ZrO2 in the tetragonal P42/nmc phase with 6.25% carbon substitution on the cation sublattice, stress-free, Zr30C2O64 SQS supercell, one configuration; LDA (remark: not checked against measurements; the tetragonal cell is distorted, and is tetragonal only on average); computed energy band gap (counting any defect levels) 3.88 eV
BPSG oxide with atomic ratios B/Si = 3/14 and P/Si = 2/14 (simulation cell Si28B6P4O75), one HF molecule, single-cell bottleneck in a ring containing 6 silicon, 1 boron and 7 oxygen atoms, center-to-nearest-atom distance 1.99 Å in the pristine glass, closest approach 1.60 Å between H and O; r²SCAN+rVV10 (remark: not checked against measurements; the glass is a bond-switching model; for the intact gas, which may also react with the glass); E_a for permeation (highest transition state on the easiest route through the glass vs. the free gas) 0.23 eV; diffusion activation energy E_D (maximum along the most favourable pathway through the glass, measured from the most stable site) 0.79 eV; ΔE_ZPE for the barrier to permeation 0.08 eV
reaction [Al(N(CH3)2)3]2(g) + Ti(N(CH3)2)2Cl2(g) → TiAl(s) + Al(N(CH3)2)Cl2(g) + 1/2 HN(CH3)2(g) + 13/2 CH3NCH2(g) + 3 H2(g); RPBE//rev-vdW-DF2 (remark: this method missed its lab check, putting depositions too far uphill); E_elec(products) − E_elec(reactants) 8.79 eV; ΔG_rxn (200 °C, each gas at 1 bar) 0.98 eV; ΔG_rxn (300 °C, each gas at 1 bar) -0.40 eV; ΔG_rxn (400 °C, each gas at 1 bar) -1.78 eV
bare W(110) surface, reaction Hf(OiPr)4 → Hf(OiPr)3* + OiPr* (Hf(OiPr)4 = tetraisopropoxohafnium) at a full inhibitor layer of acetylacetone (enol) (bound by Hacac → C5H7O2* + ½ H2; 2.7 per nm²), less one molecule per cell,, cell footprint 1.48 nm²; r²SCAN+rVV10 (remark: not checked against measurements; a higher saddle may lie on the way; from a constrained structure, not a true saddle); E_TS relative to the separated reactants -1.21 eV; barrier height measured from the adsorbed state 0.17 eV; ΔE_TS = E_TS(with inhibitor) − E_TS(without inhibitor), best site on each surface 2.27 eV